Boltzmann equation in r²SCAN+U gives Ca₃MgFe₂(CO₃)₆ in P1̄ a mode-averaged phonon linewidth normalized by frequency at 300 K in r2SCAN with a Hubbard U correction of 2.3 %.

Boltzmann equation in r²SCAN+U predicts that manganese aluminate spinel in Fd3̄m has a mode-averaged phonon linewidth normalized by frequency at 300 K in r2SCAN with a Hubbard U correction of 1.1 %.